Computed values

Task: estimate the HSE06 result for F at the As position in gallium monoarsenide (charge +2, F relaxed off the site).
Answer: distance from F to Ga (the 2 nearest Ga among the neighbors of F and of its starting site) 2.05 Å, stretching force constant between F and Ga (the 2 nearest Ga among the neighbors of F and of its starting site) 1.4 eV/Å², distance from F to Ga (the 3rd to 4th nearest Ga among the neighbors of F and of its starting site) 3.49 Å and stretching force constant between F and Ga (the 3rd to 4th nearest Ga among the neighbors of F and of its starting site) -0.4 eV/Å²